Simulation summary

wurtzite GaN (P63mc), Ca on Ga's site next to F on N's site, charge 0, spin 1/2, about C1 symmetry; HSE06 (remark: this charge is never the stable one); total spin-up minus spin-down population of the Ca atoms 0.08 electrons; total spin-up minus spin-down population of the F atoms 0.11 electrons; total spin-up minus spin-down population of the Ga atoms 0.49 electrons; total spin-up minus spin-down population of the N atoms 0.32 electrons
cubic Y2O3, calcium–hydrogen defect pair (Ca(Y)–H(i)), S = 1/2 center of charge -1 and roughly C1 symmetry, on the Y site coordinated by 6 O at 2.28 Å on average; PBEsol on HSE06 geometries (remark: this charge is never the stable one); total spin-up minus spin-down population of the Ca atoms 0.01 electrons; total spin-up minus spin-down population of the H atoms 0.50 electrons; total spin-up minus spin-down population of the O atoms 0.47 electrons; total spin-up minus spin-down population of the Y atoms 0.02 electrons
baddeleyite-type HfO2, calcium–niobium defect pair (Ca(Hf)–Nb(Hf)), defect charge -2, electron spin 1/2, point symmetry ~C1; DD-PBE0 on HSE06 geometries; total spin-up minus spin-down population of the Ca atoms 0.00 electrons; total spin-up minus spin-down population of the Hf atoms 0.04 electrons; total spin-up minus spin-down population of the Nb atoms 0.75 electrons; total spin-up minus spin-down population of the O atoms 0.20 electrons